Mn₂CrO₅ [P1̄, triclinic], (3̄22) slab, terminated by Mn₂CrO₅ over Mn₂CrO₅ by DFT-r2SCAN -> tensile surface stress averaged over directions -0.3 N/m
cubic AlP, antisite P on the Al sublattice (PAl) by r2SCAN with HSE06 band edges -> transition level above valence band (+2/+1) 1.19 eV, transition level below conduction band (+2/+1) 1.11 eV, transition level above valence band (+1/0) 1.65 eV, transition level below conduction band (+1/0) 0.64 eV, transition level above valence band (0/-1) 2.28 eV, transition level below conduction band (0/-1) 0.01 eV
Rb₂Cd(SeO₃)₂ [R3̄m, rhombohedral], antisite Cd on the Rb sublattice (CdRb), in the growth that favours it most by r2SCAN with HSE06 band edges -> formation energy with Fermi level in mid gap 2.10 eV
MgHfRhIr [F-43m], (100) surface, ending in half a plane of MgHf over RhIr by DFT-r2SCAN -> surface energy 2.68 J/m²
Ga₄GeSb₂Te [I4̄2m, tetragonal], antisite Sb on the Ge sublattice (SbGe), in the growth that favours it most by r2SCAN+rVV10 with HSE06 band edges -> formation energy with Fermi level at valence band top (charge +1) -0.01 eV, formation energy with Fermi level at valence band top (charge 0) 0.89 eV
half-Heusler HfRhSb [F4̄3m, cubic], (110) slab, terminated by HfRhSb over HfRhSb, from the bulk band edges by DFT-r2SCAN -> ionization potential 4.26 eV
Nb3S4 [P63/m], (10-10) surface, ending in Nb over S and, on the other side, ending in S over S and S by DFT-r2SCAN -> mean surface energy 0.80 J/m², mean tensile surface stress averaged over directions 0.7 N/m
4H-SiC, C–Si complex (Cᵢ–Si(C)) by DFT-HSE06 -> binding energy (positive if they attract) (Fermi level at the conduction band's bottom) 0.35 eV, binding energy (positive if they attract) (between neutral defects) 1.31 eV
Y₄Zr₃O₁₂ [P1̄, triclinic], Zr interstitial (Zrᵢ) by r2SCAN with HSE06 band edges -> unpaired electrons (charge -2) 0.00
half-Heusler MnIrSb, (110) slab, terminated by MnIrSb over MnIrSb by DFT-r2SCAN -> work function 4.49 eV
WFe₂ [P6₃/mmc, hexagonal], (101̄1) slab, terminated by W over WFe by DFT-r2SCAN -> work function 4.40 eV
AgTiO(AsO₄) [C2/c, monoclinic], (110) slab, terminated by O over AgOAs, from the bulk band edges by DFT-r2SCAN -> ionization potential 6.74 eV
molybdenite (MoS₂) [P6₃/mmc, hexagonal], vacancy–Cl complex (VMo–ClS) by DFT-HSE06 (remark: Cl_S–v_Mo(-3) may not be converged; v_Mo(-3) may not be converged) -> binding energy (positive if they attract) (Fermi level at the conduction band's bottom) 2.14 eV
ScAl₃C₃ [P6₃/mmc, hexagonal], H interstitial (Hᵢ) by DD-RSH-CAM -> transition level above valence band (+1/0) 0.77 eV, transition level below conduction band (+1/0) 0.00 eV
Sr₂GeO₄ [Pna2₁, orthorhombic], N-for-O substitution (NO), site 4a at 0.25 0.51 0.36 by r2SCAN with HSE06 band edges -> unpaired electrons (charge +3) 2, unpaired electrons (charge +2) 1, unpaired electrons (charge +1) 0.00, unpaired electrons (charge 0) 1, unpaired electrons (charge -1) 0.00
RhSnS [P2₁/c, monoclinic], Cl-for-S substitution (ClS) by r2SCAN with HSE06 band edges (remark: further charges may be stable) -> transition level above valence band (+1/0) 0.22 eV, transition level below conduction band (+1/0) 0.33 eV
Sr3CaMn2O8 [P4mm], (001) surface, ending in O over Sr, MnO2 and Ca and, on the other side, ending in O over Sr, MnO2 and Sr by r2SCAN+U -> mean surface energy 0.66 J/m², mean tensile surface stress averaged over directions 1.5 N/m
sulvanite Cu₃NbS₄ [P4̄3m, cubic], W-for-Nb substitution (WNb) by DD-RSH-CAM -> transition level above valence band (+1/0) 1.93 eV, transition level below conduction band (+1/0) 1.30 eV, transition level above valence band (0/-1) 2.99 eV, transition level below conduction band (0/-1) 0.24 eV
In₄As₃P [Pmm2, orthorhombic], (010) slab, terminated by InP over InAs, from the bulk band edges by r2SCAN+rVV10 -> electron affinity 4.83 eV
alpha-quartz GeO₂, vacancy–vacancy complex (VO–VGe) by DFT-HSE06 (remark: the host may rearrange around v_Ge–v_O(0); v_Ge–v_O(0) may not be converged; v_Ge–v_O can rearrange into a lower defect) -> net spin moment (charge 0) 0 μB
Ba₂(BO₃)Br [P3̄m1, trigonal], B-site vacancy (VB) by r2SCAN with HSE06 band edges -> unpaired electrons (charge +2) 1, unpaired electrons (charge +1) 0.00, unpaired electrons (charge 0) 1, unpaired electrons (charge -1) 0.00, unpaired electrons (charge -2) 1, unpaired electrons (charge -3) 0.00
diamond cubic Si [Fd-3m], Al on Si's site next to C on Si's site by DFT-r2SCAN -> binding energy (positive if they attract) (Al_Si(-1) + C_Si(0) → Al_Si–C_Si(-1)) 0.72 eV
ZnAlPSe [R3m, rhombohedral], F-for-Se substitution (FSe) by DFT-HSE06 -> transition level above valence band (+1/-1) 2.06 eV, transition level below conduction band (+1/-1) 0.85 eV
Hf₃NbC₄ [R3̄m, rhombohedral], (0001) slab, terminated by half a layer of Nb over C by DFT-r2SCAN -> tensile surface stress averaged over directions -2.1 N/m
Mg₃Nb₂O₈ [Cmce, orthorhombic], (010) slab, terminated by half a layer of MgO₂ over 2 O, from the bulk band edges by DFT-HSE06 -> electron affinity 2.39 eV
lithiowodginite (LiTa₃O₈), migration of the Li vacancy, ion charge: 1, path: the easiest by HSE06 on a learned potential's paths -> migration barrier 1.05 eV
Fe₇Ir [P4/mmm, tetragonal], Fe–Ir antisite pair, charge: 0 by DFT-r2SCAN -> energy to exchange two nearby atoms -0.01 eV
K₂ThSeS₂ [C2/m, monoclinic], Pr-for-Th substitution (PrTh) by r2SCAN+rVV10 with HSE06 band edges -> emission width at 300 K (electron capture at charge 0) 0.51 eV
YAlSe₃ [Pm, monoclinic], (201̄) slab, terminated by Se (out of AlSe₂) over Se and Y, from the bulk band edges by r2SCAN+rVV10 -> ionization potential 5.39 eV
CdSiAsP [Cc, monoclinic], Si-site vacancy (VSi), in the growth that favours it most by r2SCAN with HSE06 band edges -> formation energy with Fermi level at valence band top (charge +3) 2.04 eV, formation energy with Fermi level at valence band top (charge +2) 1.20 eV, formation energy with Fermi level at valence band top (charge +1) 1.70 eV, formation energy with Fermi level at valence band top (charge 0) 2.30 eV, formation energy with Fermi level at valence band top (charge -1) 3.68 eV, formation energy with Fermi level at valence band top (charge -2) 4.80 eV
Mn₃N [Amm2, orthorhombic] by DFT-r2SCAN -> nearest neighbours (Mn–N) 2.01 Å, nearest neighbours (Mn–Mn) 2.50 Å
LaTi2O5 [Pmmn] by r2SCAN+U -> net magnetic moment 0.00 μB per atom